Calculated properties

[r2SCAN with spin–orbit coupling] tetragonal Ge2MgO7Sr2 in P-42_1m, tetragonal, n-type carriers: peak thermoelectric power factor per relaxation time at 300 K = 2.7 ×10¹⁰ W/(m K² s), peak thermoelectric power factor per relaxation time at 600 K = 7.4 ×10¹⁰ W/(m K² s), peak thermoelectric power factor per relaxation time at 900 K = 14 ×10¹⁰ W/(m K² s)